Simulation summary

[DFT (r2SCAN)] IrYBa2O6 (Fm-3m): average Bader volume of Ba = 22.5 Å³, average Bader volume of Y = 11.7 Å³, average Bader volume of Ir = 11.0 Å³, average Bader volume of O = 13.0 Å³